First-principles data

| formula | system | method | remark | result |
|---|---|---|---|---|
| clean Rh(100) surface after uptake of 3.5 Cl atoms/nm² | 1.15 nm² surface cell | r2SCAN+rVV10 | from a provisional projection; its electronic state is in doubt | mean ICOHP of the intact Rh–Rh back bonds before modification, for surface Rh bonded to 1 Cl of the added atoms -1.33 eV; final-state average ICOHP of the unbroken back bonds to Rh of surface Rh atoms having 1 added Cl neighbours -1.26 eV |
| InGaZnO4 in a low-density amorphous state at 5.24 g/cm³ | O atom (neighbours Ga at 1.84 Å (which has 3 O), Zn at 1.99 Å (4 O), In at 2.04 Å (4 O); 3.5 Å from the defect) at an O vacancy holding one H (charge 0; as H on metal; the missing O was bonded to 2 In, 1 Ga and 1 Zn; nearest metals Zn at 1.7 Å, Ga at 1.9 Å, In at 2.3 Å, In at 2.6 Å and In at 3.9 Å) | DFT-r2SCAN | a learned potential made the glass; this form is never the stable one in HSE06 | l = 0 component of the spin population in the atom's PAW augmentation sphere 0.008 electrons; spin-up minus spin-down p occupancy of the atom's PAW sphere 0.059 electrons |
| adsorbed HCOO on Mo(321) with preadsorbed F at 10.8 atoms/nm² | surface cell area 1.11 nm² | optB88-vdW//rev-vdW-DF2 | the same calculation in rev-vdW-DF2 missed its lab check on clean surfaces | ΔE_form with H2O, CH4 and H2 gases as the energy reference 0.87 eV; ΔE_ads relative to the clean surface (positive = weaker adsorption) 1.46 eV |
| Nb_4 cluster on a 1T-HfS2 monolayer | unreacted with the surface | HSE06+D3(BJ)//r2SCAN+rVV10 | the same calculation in r2SCAN+rVV10 missed its lab check; rests on an intact structure that is metastable against reacting with the surface; the program warned about an electronic state; the flat form isn't level | energy change on going from the flat-lying to the heaped or upright form -0.41 eV |